Calculated properties

According to r2SCAN+rVV10, C₈H₂₀AlNO (space group P1̄, triclinic) has a distance to the convex hull of 201 meV per atom, a cohesive energy of 4.10 eV per atom and a volumetric mass density of 1.14 g cm⁻³.
At the r2SCAN meta-GGA level, ScAg₆Si₂ (space group P4/mmm, tetragonal) shows a hyperbolic bandwidth of 0.00 eV and a mean interband ε″ (800–2500 nm) of 39.